First-principles data

CsMgScSe2S (Cmcm, orthorhombic), gap: HSE06 by the Bethe-Salpeter equation (on r²SCAN's bands) => BSE-calculated electron–hole binding energy of the lowest-lying spin-singlet exciton 0.559 eV, energy separation from S1 to the first bright excitonic state 0.000 meV, E(first non-dark singlet) − E(S1) 0.000 meV, singlet–triplet exchange splitting of the lowest exciton 142.0 meV
LiBa2AgTe2F2 (P-4m2, tetragonal) by the Bethe-Salpeter equation (on r²SCAN's bands) => BSE-calculated electron–hole binding energy of the lowest-lying spin-singlet exciton 0.187 eV, energy separation from S1 to the first bright excitonic state 0.000 meV, E(first non-dark singlet) − E(S1) 0.000 meV, total oscillator strength density of the lowest-lying bright exciton 0.85 per nm³, f_osc (first bright exciton, optimal polarization) 1.3 per nm³, singlet–triplet exchange splitting of the lowest exciton 31.8 meV
Zn2(NH2)F3 (P21/m, monoclinic), gap: HSE06 by the Bethe-Salpeter equation (on r²SCAN's bands) => BSE-calculated electron–hole binding energy of the lowest-lying spin-singlet exciton 0.958 eV, energy separation from S1 to the first bright excitonic state 134 meV, E(first non-dark singlet) − E(S1) 134 meV, total oscillator strength density of the lowest-lying bright exciton 0.90 per nm³, f_osc (first bright exciton, optimal polarization) 2.7 per nm³, singlet–triplet exchange splitting of the lowest exciton 220.3 meV
Rb4NaVWO4F8 (Pmm2, orthorhombic), gap: HSE06 by the Bethe-Salpeter equation (on r²SCAN's bands) => BSE-calculated electron–hole binding energy of the lowest-lying spin-singlet exciton 3.856 eV, E(first non-dark singlet) − E(S1) 1481 meV, singlet–triplet exchange splitting of the lowest exciton 203.0 meV
Mg3ZnO4 (Cm, monoclinic) by the Bethe-Salpeter equation (on r²SCAN's bands) => BSE-calculated electron–hole binding energy of the lowest-lying spin-singlet exciton 0.431 eV, E(first non-dark singlet) − E(S1) 431 meV
KNa2BiO4 (P2/c, monoclinic), gap: HSE06 by the Bethe-Salpeter equation (on r²SCAN's bands) => BSE-calculated electron–hole binding energy of the lowest-lying spin-singlet exciton 0.885 eV, energy separation from S1 to the first bright excitonic state 348 meV, E(first non-dark singlet) − E(S1) 0.000 meV, total oscillator strength density of the lowest-lying bright exciton 0.49 per nm³, f_osc (first bright exciton, optimal polarization) 1.5 per nm³, singlet–triplet exchange splitting of the lowest exciton 331.3 meV
CrO3 (Ama2, orthorhombic), gap: HSE06 by the Bethe-Salpeter equation (on r²SCAN's bands) => BSE-calculated electron–hole binding energy of the lowest-lying spin-singlet exciton 1.667 eV, energy separation from S1 to the first bright excitonic state 0.000 meV, E(first non-dark singlet) − E(S1) 0.000 meV, total oscillator strength density of the lowest-lying bright exciton 0.18 per nm³, f_osc (first bright exciton, optimal polarization) 0.5 per nm³, singlet–triplet exchange splitting of the lowest exciton 533.7 meV
TlLu7Ge4O20 (Pc, monoclinic), gap: HSE06 by the Bethe-Salpeter equation (on r²SCAN's bands) => BSE-calculated electron–hole binding energy of the lowest-lying spin-singlet exciton 0.742 eV, total oscillator strength density of the lowest-lying bright exciton 0.12 per nm³, f_osc (first bright exciton, optimal polarization) 0.4 per nm³, singlet–triplet exchange splitting of the lowest exciton 407.1 meV
Sr12PbBi5PtSc5O36 (P1, triclinic) by the Bethe-Salpeter equation (on r²SCAN's bands) => BSE-calculated electron–hole binding energy of the lowest-lying spin-singlet exciton 0.318 eV, singlet–triplet exchange splitting of the lowest exciton 4.6 meV
Zn15Hf16RuO48 (R3) by the Bethe-Salpeter equation (on r²SCAN's bands) => BSE-calculated electron–hole binding energy of the lowest-lying spin-singlet exciton 1.482 eV, singlet–triplet exchange splitting of the lowest exciton 476.0 meV